Calculated properties

Q: What does harmonic transition-state theory on RPBE//rev-vdW-DF2 give for the reaction Mo(PhMe)2* → Mo(cyclo[C(CH2)CHCHCHCHCH])(PhMe)* + H* on Mo(110) precovered with 9.1 CO per nm² (lateral cell area: 1.75 nm²) (remark: any barrier to entering the layer is left out; may be too fast, as any rise to the separated fragments isn't counted)?
A: The log10 of the reactive uptake coefficient at 300 °C, excluding site blocking by the layer is -19.1.

Q: What does harmonic transition-state theory on r2SCAN+rVV10//rev-vdW-DF2 give for the reaction HCHO* → CH2* + O* on Ru(0001) precovered with 1.3 hfac per nm² (1.59 nm² cell, hfac: hexafluoroacetylacetonate) (remark: the same calculation in rev-vdW-DF2 missed its lab check on clean surfaces' barriers; any barrier to entering the layer is left out)?
A: The log10 of the reactive uptake coefficient at 300 °C, excluding site blocking by the layer is 0.0.